Compound  Symmetry  Case  Theory  Result
tetragonal Mo4 Pd1 Ta5  P4/mmm, no. 123  -  r2SCAN  hyperbolic window width 0.00 eV; ⟨ε2^inter⟩ (800–2500 nm) 55
Hf6ON  R-3  -  r2SCAN  color coordinate L* 75; colour parameter a* 0.00; CIELAB b* (+ yellow, − blue) 1; CIELAB chroma 1
rhombohedral H6 Na2 O6 Sn1  R-3, no. 148  Mössbauer hyperfine parameters of 119Sn  r2SCAN+rVV10  Sn Mössbauer isomer shift with respect to CaSnO3 or SnO2 0.09 mm/s; electric quadrupole splitting at the tin nucleus 0.06 mm/s; zz component of the Sn electric-field-gradient tensor in its principal axis system -0.75 ×10²¹ V/m²; tin electric field gradient (EFG) asymmetry parameter 0.00
CsRuAgH6  Cm  -  r2SCAN  r²SCAN bandgap excluding SOC 0.88 eV
orthorhombic Dy1 Ge1 Rh1  Pnma, no. 62  -  r2SCAN  Bader volume averaged over Dy sites 16.1 Å3; Bader volume averaged over Rh sites 20.9 Å3; Bader volume averaged over Ge sites 18.7 Å3
orthorhombic Li2 O6 Pd1 Te1  Pnn2, no. 34  -  r2SCAN  theoretical E_gap 1.83 eV
MgCd2S3  Imm2  -  r2SCAN  bulk elastic modulus 60 GPa
rhombohedral Au1 Co1 La6 Rh2  R3, no. 146  -  r2SCAN  elastic stiffness C15 4.9 GPa
triclinic Ag6 Mg1 Mo10 O33  P1, no. 1  -  r2SCAN+U  zz component of the Mg electric-field-gradient tensor in its principal axis system -2.77 ×10²¹ V/m²; magnesium electric field gradient (EFG) asymmetry parameter 0.72; size of the Mg NMR quadrupolar coupling CQ 13.3 MHz; position of the highest-frequency peak in the magnesium NQR spectrum 3.69 MHz
Na4Ag2BiAs  Amm2  -  r2SCAN  E_f -0.41 eV per atom
rhombohedral Ca1 P2 Zr1  R-3m, no. 166  -  r2SCAN  ⟨ε2^inter⟩ (800–2500 nm) 10
tetragonal Au2 Ba1 Ge2  P4/nmm, no. 129  -  r2SCAN  E_f -0.53 eV per atom